{"compound": "gaseous Si(O)MeCl⁺", "system": "doublet, cation of: chloro(methyl)oxosilicon", "method": "ωB97X-D3(BJ)", "Hirshfeld charge of the silicon atom [e]": 0.74, "Hirshfeld charge of the oxygen atom [e]": -0.06, "Hirshfeld charge on the CH₃ ligand [e]": 0.19, "Hirshfeld charge of the chlorine atom [e]": 0.13, "integrated spin density on the Si atom (Hirshfeld partitioning)": 0.05, "integrated spin density on the O atom (Hirshfeld partitioning)": 0.89}
{"compound": "gaseous SiF2(NEt2)", "system": "name: (diethylamido)difluorosilicon", "method": "ωB97X-D3(BJ)", "Hirshfeld charge of the silicon atom [e]": 0.41, "Hirshfeld (stockholder) charge of each F atom [e]": -0.20, "Hirshfeld charge of the diethylamido group [e]": -0.01, "integrated spin density on the Si atom (Hirshfeld partitioning)": 0.70, "per-atom F Hirshfeld spin population": 0.06, "Hirshfeld spin population on the NEt2 ligand": 0.16}